Computed values

* IrH(CO) → Ir(CO) + H (gas phase): PBE0-D3(BJ)//ωB97X-D3(BJ) (remark: not checked against measurements; includes a large, rough spin-orbit shift) D_0 2.69 eV
* initially bare Cu(110), after adsorbing 11.2 Br per nm², reaction 1/2 Br2(g) → Br(surface), 0.72 nm² cell: RPBE//r2SCAN+rVV10 (remark: r2SCAN+rVV10 missed its lab check; a rebuilt layer, which a real surface needn't reach) average ΔE of reaction over the coverage range from zero to the present coverage -1.03 eV, coverage-averaged reaction energy, 8.4 nm⁻² → this coverage -0.59 eV
* clean m-HfO2(-111), one impact of a neutral 15 eV Ar atom, incident along the normal, aimed at a point 0.1 Å from the highest Hf atom, on a line that passes 1.69 Å from O at the top and 0.10 Å from Hf 0.9 Å below the top, slab at 0 K: r2SCAN molecular dynamics (remark: one trajectory, not a mean) Ar projectile depth at deepest penetration (from the topmost host atom, positive downward) -0.75 Å, r_min(projectile–Hf) over the trajectory 1.71 Å, r_min(projectile–O) over the trajectory 2.11 Å, energy of the most energetic O recoil in the target 0.69 eV, energy of the most energetic Hf recoil in the target 5.85 eV
* c-silicon, S-vacancy complex, charge -1, spin 1/2, about Cs symmetry, nucleus: Si with 4 Si at 2.36 Å, 4.09 Å from the atom with the most spin, mean of 2 alike: r2SCAN on HSE06 geometries (remark: sensitive to the k-mesh; the isotropic part lacks core polarization) ²⁹Si a_iso -19.2 MHz, ²⁹Si anisotropic HFCC A_aniso (A∥ = A_iso + 2A_aniso) -2.02 MHz
* hexafluorobutadiene adsorbed on bare RuAl(110), adsorbed as the whole molecule, 1.00 per square nanometre: rev-vdW-DF2 (remark: at best metastable, as a reacted form is lower in r2SCAN+rVV10) length of the shortest adsorbate-to-surface C-Ru bond 2.10 Å
* gas-phase Co(CO)(NO)(N2) fragmentation yielding Co(CO)(NO) and N2: B2GP-PLYP-D3(BJ)//ωB97X-D3(BJ) (remark: not checked against measurements) D_0 0.64 eV
* lanthanum oxide (P-3m1), A-type structure, in shear on (10-11) along [-12-10], other stresses relaxed: r2SCAN meta-GGA (remark: the indices depend on the axes' setting, which may be turned 180° about c from the usual one; on a k-mesh that may miss the band edges) calculated band gap at 0% shear strain 4.22 eV, calculated band gap at 1.4% shear strain 4.21 eV, calculated band gap at 3.5% shear strain 4.18 eV, calculated band gap at 7% shear strain 4.11 eV, calculated band gap at 10.5% shear strain 4.04 eV, calculated band gap at 14% shear strain 3.98 eV
* B4 zinc oxide, Zn vacancy, charge +1, spin 3/2, about C3v symmetry, nucleus: O with 3 Zn at 2.00 to 2.01 Å, with the most spin, mean of 3 alike: r2SCAN on HSE06 geometries (remark: in a test radical the isotropic part was over 25% off the all-electron value) isotropic ¹⁷O hyperfine constant A_iso -23.3 MHz, ¹⁷O anisotropic HFCC A_aniso (A∥ = A_iso + 2A_aniso) -27.6 MHz
* In-Ga-Zn oxide (amorphous, 2:1:1 metal atomic ratio), In atom (bonded to 4 O; to 5 O without the defect; 2.65 Å from the defect) at an O vacancy holding two H (charge 0; as two H on metals; the missing O was bonded to 4 In; nearest metals In at 1.9 Å, In at 2.4 Å, In at 2.6 Å, In at 3.5 Å and In at 3.6 Å): r2SCAN meta-GGA (remark: such values missed their lab check, which had only other elements; a learned potential made the glass; includes a lasting rearrangement of the glass) ¹¹⁵In quadrupolar coupling constant C_Q -226 MHz, η (EFG) 0.25
* an isolated pair of neutral Zr and Ta atoms, lowest electronic state found, the interaction energy over the bare nuclei's repulsion: scalar-relativistic r2SCAN (remark: not checked against measurements) φ(r = 0.35 Å) 0.0818, φ(r = 0.4 Å) 0.0641, φ(r = 0.45 Å) 0.0507, φ(r = 0.5 Å) 0.0398, φ(r = 0.6 Å) 0.0250, φ(r = 0.7 Å) 0.0165
* gas-phase reaction Si(CH3)3(N(CH3)2) + cyclo[OSiH2OSiH2] → Si(CH3)3(OSiH2OSiH2N(CH3)2), second reactant: a molecular model of a siloxane ring of two Si; surface modeled: silica: ωB97M-V//ωB97X-D3(BJ) (remark: not checked against measurements) enthalpy change of the reaction at 298 K -161.3 kJ mol⁻¹, Gibbs free energy of the products relative to the reactants at 100 °C and 1 bar -104.4 kJ mol⁻¹, Gibbs free energy of the products relative to the reactants at 200 °C and 1 bar -87.6 kJ mol⁻¹, Gibbs free energy of the products relative to the reactants at 300 °C and 1 bar -70.7 kJ mol⁻¹, Gibbs free energy of the products relative to the reactants at 400 °C and 1 bar -53.7 kJ mol⁻¹
* beta-silicon nitride (P6_3/m), Mn substituting for Si, charge 0, spin 3/2, about Cs symmetry, nucleus: Si with 4 N at 1.73 to 1.75 Å, 3.1 Å from the atom with the most spin, mean of 2 alike: DD-PBE0 on HSE06 geometries Voronoi atomic spin population ρ 0.008 electrons
* In-Ga-Zn oxide (amorphous, 5:1:6 metal atomic ratio), O atom (neighbours Ga at 1.82 Å (which has 4 O), Zn at 1.90 Å (4 O), Zn at 1.95 Å (5 O)), defect-free quenched configuration #2, spectral broadening 1 eV, measured ZnO peak used as the energy calibration standard: LAK with a full core hole on r2SCAN geometries (remark: not checked against measurements; a learned potential made the glass) O K-edge absorption intensity at the top of peak 1 of 3 (as a cross section) 0.93 Mb, O K-edge XAS peak cross-section (peak 2 of 3) 0.77 Mb, σ_abs at the 3rd of 3 O K-edge peaks 0.79 Mb
* the reaction AlCl2F* → AlCl2* + F* on Al-terminated γ-TiAl(110): r2SCAN+rVV10//rev-vdW-DF2 (remark: this method puts whole depositions too far uphill; the slab's lower magnetic state isn't used) reaction energy E_rxn, non-interacting separate adsorbates 0.49 eV
* disilicon dinitride oxide (Cmc2_1), O vacancy, charge +1, spin 1/2, about Cs symmetry, nucleus: N with 3 Si at 1.69 to 1.75 Å, 1.69 Å from the atom with the most spin, mean of 2 alike, the higher in isotropic coupling's size of 2 such: HSE06 hybrid DFT (remark: this charge is never the stable one) isotropic part of the nitrogen-14 hyperfine tensor 13.0 MHz, nitrogen-14 anisotropic hyperfine parameter (A∥ − a)/2 2.80 MHz, ¹⁴N nuclear quadrupole coupling constant -1.96 MHz, quadrupole asymmetry parameter 0.42, Voronoi atomic spin population ρ 0.054 electrons, integrated s spin density inside the atomic PAW sphere 0.005 electrons
* cadmium sulfide (P6_3mc), intrinsic I_1 fault on the (0001) plane, stretched by 3% perpendicular to the plane, with the work term for that constant stress included: HSE06 on r2SCAN geometries (remark: not checked against measurements) planar fault energy 4.5 mJ/m²
* NH2O⁻ attack on cluster-modeled low-k organosilicate (SiF3-CH3) in water with Si-C bond rupture, plus 3 explicit H2O, etchant conc. 1 M, proceeding associatively: ωB97M-V/SMD//B3LYP-D4 (remark: this method missed its lab check) relative electronic energy of the pre-reactive complex (separated reactants set to zero) -18.5 kJ mol⁻¹, relative electronic energy of TS1 (Si–O formation and H transfer, separated reactants set to zero) -16.6 kJ mol⁻¹, electronic energy change from the separated reactants to the first intermediate (adduct) -121.6 kJ mol⁻¹, electronic energy of the second transition state relative to the separated reactants (Si-O forms and H transfer) -0.4 kJ/mol, electronic energy of the adduct intermediate IM2 with respect to the separated reactants -97.4 kJ mol⁻¹, electronic energy of TS3 (Si–C bond cleavage and H transfer) relative to separated reactants -11.8 kJ mol⁻¹
* the reaction CH3CH(O)CH2NC* → CH2CH(O)CH2NC* + H* on Ni-terminated δ-Ni2Si(100) (axes b < a < c): optB88-vdW//rev-vdW-DF2 (remark: the same calculation in rev-vdW-DF2 missed its lab check) forward barrier E_a,fwd, referenced to the adsorbed reactant 1.03 eV
* diamond (carbon), pair made of a native C interstitial and a native C interstitial, charge +1, spin 1/2, about C2h symmetry, nucleus: C with 4 C at 1.55 to 1.65 Å, 2.4 Å from the atom with the most spin, mean of 2 alike: DD-PBE0 on HSE06 geometries ¹³C isotropic hyperfine parameter a_iso 39.7 MHz, anisotropic ¹³C HFC A_aniso (A∥ = A_iso + 2A_aniso) 1.38 MHz, Voronoi atomic spin population ρ 0.015 electrons
* lone yttrium adatom on suspended monolayer 1H-MoSe2 with a molybdenum monovacancy: HSE06+rVV10 on r2SCAN+rVV10 geometries (remark: the same calculation in r2SCAN+rVV10 missed its lab check) E_b at the lowest-energy site, relative to the free atom (positive = bound) 10.93 eV, energy at the top of the pass-through barrier, relative to the atom far from the sheet -6.63 eV, energy relative to an adatom on the pristine sheet at its deepest site -8.85 eV, energy change from an adatom on the pristine sheet to the transition state for crossing the sheet -4.55 eV
* Ru(0001) with 8.9 F per nm² on its terrace, etch step *RuF4 + *F → RuF5(g) (the Ru is an adatom, and takes F from the terrace), 1.01 nm² cell: r2SCAN+rVV10 (remark: not checked against measurements; its electronic state is in doubt) E_rxn to the adsorbed product (lowest-energy configuration found) -0.17 eV
* Pt (Fm-3m), free-standing 0.46 nm diameter [110] nanowire, 3 atoms per repeat, 300 K, current along the wire: RPBE on rescaled PBEsol geometries (remark: not checked against measurements; functionals differ widely on its moments; its moments gain little, and may vanish with more k-points) ballistic conductance G_b with E_F shifted by -0.2 eV 4.59 G₀, ballistic conductance G_b with E_F shifted by -0.1 eV 5.50 G₀, ballistic conductance G_b with E_F shifted by +0.1 eV 5.11 G₀, ballistic conductance G_b with E_F shifted by +0.2 eV 4.32 G₀
* IGZO (P2/m), In vacancy, Ga and Zn ordered in rows, charge -1, spin 1, on the In site with 6 O at a mean 2.19 Å, about C2h symmetry, nucleus: In with 6 O at 2.15 to 2.21 Å, 3.82 Å from the atom with the most spin, mean of 2 alike: DD-PBE0 on HSE06 geometries (remark: this charge is never the stable one; the isotropic part lacks core polarization) ¹¹⁵In isotropic hyperfine constant -1.15 MHz, axial hyperfine parameter b for indium-115 (with A∥ = a + 2b) 0.20 MHz
* Al_3 on clean GaN(10-10), adsorption only, no surface reaction: GGA-PBEsol (remark: the same calculation in r2SCAN+rVV10 missed its lab check) energy of the heaped or upright form less the flat-lying form 1.05 eV
* SrSn3 (R-3m), r2SCAN structure: r2SCAN+SOC + Boltzmann transport with a constant mean free path (remark: the same calculation in r2SCAN missed its lab check) normal Hall coefficient at 295 K (low field along a, negative for n-type conduction) 6.90 ×10⁻¹⁰ m³/C, ordinary Hall resistivity per unit field ρ_H/B at 295 K for weak B along c (negative for electron-like conduction) 4.24 ×10⁻¹⁰ m³/C, ordinary R_H at 295 K (low-field limit, directional average, negative if electron-like) 6.01 ×10⁻¹⁰ m³/C
* TiN (Fm-3m), in tension along [110], other stresses relaxed: r2SCAN meta-GGA (remark: past the first instability in r2SCAN) volume strain ε_V in tension at ε = 15% 8.1 %, volume strain ε_V in tension at ε = 17.5% 9.6 %, volume strain ε_V in tension at ε = 20% 11.0 %, volume strain ε_V in tension at ε = 22.5% 12.2 %, volume strain ε_V in tension at ε = 25% 13.7 %, volume strain ε_V in tension at ε = 27.5% 15.4 %
* a shorted capacitor of polar (Pca21) Hf0.5Zr0.5O2 (111) between Si-ended CoSi2(111) electrodes, 6 cation planes thick, ordered alloy, fluorite-type CoSi2 strained to fit the film, abrupt single-domain model, polarization counted from cubic fluorite: LDA on r2SCAN+rVV10 geometries (remark: the same calculation in HSE06 missed its lab check) E_C − E_F at the interface that the polarisation points away from 1.16 eV, conduction-band offset from the electrode Fermi level (P toward the interface) 1.21 eV, hole barrier height for polarization directed away from the interface 2.84 eV, p-type SBH (polarization into the interface) 2.79 eV
* reactant adduct in the vapor-phase ligand-exchange step IrF6 + AlH3 → IrHF5 + AlH2F, quartet PES: r2SCAN-D4//ωB97X-D3(BJ) (remark: not checked against measurements; a structure keeps a stray imaginary mode; strong spin-orbit coupling is left out) H − H(separated reactants) at 298 K -181.9 kJ mol⁻¹
* TiO2 (anatase, 8 f.u.) with La on 2 of the Ti sites and 2 Li in interstitial positions, minimum-energy configuration among those examined, no residual stress, sp. gr. P-1, anatase parent-cell axes (a ≤ b): DFT-LDA (remark: not checked against measurements; the anatase cell is partly reconstructed) a-axis lattice constant 3.709 Å, lattice constant b 3.821 Å, c lattice parameter 11.026 Å, V_cell/Z 38.30 Å³, largest absolute difference between a cell angle and 90° 11.1 deg
* ZB indium phosphide, Ga substituting for P, spin state with total moment 3 μB for defect charge +1 and 2 μB for defect charge 0: HSE06 + one-dimensional multiphonon theory (remark: the same atoms are lower as another defect; the spin is unsure; such values missed their lab check badly, and real capture can be far faster) direct multiphonon-emission cross section for valence-band hole capture at 300 K, q = 0 7.8e-15 cm², direct multiphonon-emission cross section for valence-band hole capture at 150 K, q = 0 4.2e-15 cm², direct multiphonon-emission cross section for valence-band hole capture at 450 K, q = 0 9.7e-15 cm², direct multiphonon hole capture coefficient at 300 K for the defect in charge state 0 1.1e-07 cm³/s, activation energy of the hole capture cross section near 300 K for charge state 0 0.02 eV
* α-cristobalite SiO2(101) slab bearing 4.9 single silanols (≡Si-OH) per square nanometer of surface, band of the antisymmetric C-H stretch of CH2 bonded to C and N (mixed with the symmetric C-H stretch of CH3 bonded to C; the higher in wavenumber of 2 such; one mode per cell) at the reacting site after the step O-H* + Hf(NEtMe)4 → O-Hf(NEtMe)3* + HNEtMe, 1.6 nm² supercell: r2SCAN+rVV10 (remark: not checked against measurements; the product may have lower forms) absolute IR intensity A per cell (E-field perpendicular to the surface) 0.2 km/mol
* 4H-silicon carbide, Er substituting for C, Wyckoff 2a site with 4 Si neighbours, mean distance 1.89 Å, chemical potentials set to the elemental phases: r2SCAN with HSE06 band edges (remark: not converged with the cell's size; the guest's 4f shell is frozen; not checked against measurements) ΔH_f (E_F = E_VBM + E_g/2) 9.12 eV, favored charge state for the Fermi level at the gap center 2 e